Computed values

At the rev-vdW-DF2 level, HCOO adsorbed on Ru(0001) precovered with 1.3 dmbd per nm² (1.59 nm² cell, dmbd: 2,3-dimethylbutadiene) shows a total net Bader charge summed over the adsorbate atoms of -0.64 e, an adsorbate-induced work function change of -0.08 eV and a maximum harmonic vibrational wavenumber of the adsorbate of 2925 cm⁻¹.